Cd5 S4 Te2 Zn1 in P1, no. 1 by AK13 => CBM effective mass 0.23 m_0
Pd1 Sb1 Ti6 in Pm-3, no. 200 by r²SCAN => E_form -0.40 eV/atom
ThCr2Si2-type BaZn2P2 by HSE06 => calculated smallest direct gap 1.032 eV
Ag3 Al2 Cu3 in P-62m, no. 189, in the unit cell of Au3Ag3Al2 by r²SCAN => ab-plane electron-phonon resistivity at 300 K 18.66 micro-ohm cm, phonon resistivity ρ_ph parallel to c at T = 300 K 12.10 micro-ohm cm, electron-phonon mass enhancement parameter λ 0.376, 300 K electron mean free path 11.19 nm
ordered Mg0.5Zn0.5O in P3m1, no. 156, biaxially strained by -2% in the (0001) plane by PBEsol => E_strain 6.765 meV/atom, ⟨σ_∥⟩ (tension positive) -4.279 GPa
Ca1 Pt2 Ti1 Zr1 in I-4m2, no. 119 by HSE06 => E_form -0.88 eV/atom
Se5 Si1 Sr2 in Cm, no. 8 by LDA => CBM effective mass 0.74 m_0
C5 Si4 Ti1 in R3m, no. 160 by PET-OMat-S+D3(BJ) (machine-learned potential) => elastic constant C44 44.05 GPa, Poisson's ratio (Hill) 0.289
LiC2N3 in Cmcm by DSH => calculated smallest direct gap 7.480 eV
As2 O1 Se2 in C2/m, no. 12 by rVV10 => cell volume per atom 22.4 Å³/atom
O6 Ta2 Zn1 in P4_2/mnm, no. 136 by HSE06 => calculated bandgap 4.45 eV; vs experiment: O6 Ta2 Zn1 (Pbcn): band gap = 4.36 eV
Cs2ThPbS4 in P2/m by r2SCAN+SOC => CBM effective mass 0.69 m_0